First-principles data

Compound  Symmetry  Functional  Remark  Ratio of bulk to shear moduli (K/G)  Longitudinal speed of sound [km/s]  Transverse sound velocity [km/s]  Average sound velocity [km/s]  Characteristic Debye temperature Θ [K]  Minimum lattice contribution to the thermal conductivity [W/(m·K)]
In4Co2Sc5  Pbam, no. 55  r²SCAN  metallic, and in good metals electrons carry most of the heat  1.57  4.99  2.93  3.24  357  0.83